Within r2SCAN meta-GGA, the BaIrGa6 (113) surface (No. 123) is found to have a work function of 3.5 eV.
Within r2SCAN meta-GGA, the MnFeGa (10-12) surface (No. 194) is found to have a work function of 4.3 eV.
the cubic perovskite BaMoO3 (110) surface was studied in r2SCAN meta-GGA, where its work function equals 3.7 eV.
the Mn4FeGa3 (10-12) surface (No. 162) was studied in r2SCAN meta-GGA, where its work function equals 4.4 eV.
Within DFT (PBEsol), the HfZrN2 (210) surface (No. 123) is found to have a work function of 2.5 eV.
the Li2Cu3 (001) surface (No. 2) was studied in r2SCAN meta-GGA, where its work function equals 3.3 eV.
Within r2SCAN meta-GGA, the HfCuSiAs (103) surface (No. 129) is found to have a work function of 4.3 eV.
Within r2SCAN meta-GGA, the BaMg5Zn2 (100) surface (No. 71) is found to have a work function of 3.3 eV.